[r²SCAN+DMFT at 600 K, paramagnetic] NiAgO3 (R-3, rhombohedral), double counting: following, bands: r2scan, kelvin: 600: paramagnetic DMFT band gap = 0.0 eV, DFT+DMFT mass enhancement factor = 1.11, Sommerfeld coefficient γ per formula unit from DMFT = 9.8 mJ/(mol K²), largest screened local moment along one axis from paramagnetic DMFT = 0.08 Bohr magnetons, maximum DMFT instantaneous local moment √⟨m_z²⟩ = 1.24 Bohr magnetons
[PBEsol+DMFT at 600 K with a fixed double counting, paramagnetic] Fe5Si2B (I4/mcm, tetragonal): paramagnetic DMFT band gap = 0.0 eV, DFT+DMFT mass enhancement factor = 2.26, Sommerfeld coefficient γ per formula unit from DMFT = 70.0 mJ/(mol K²), maximum DMFT instantaneous local moment √⟨m_z²⟩ = 1.98 Bohr magnetons, largest screened local moment along one axis from paramagnetic DMFT = 1.07 Bohr magnetons